Compound	Symmetry	Method	Average distance between Rb and its 10 nearest neighbours [Å]
orthorhombic CsRbInBr$_{5}$	Pmmm	HSE06	3.857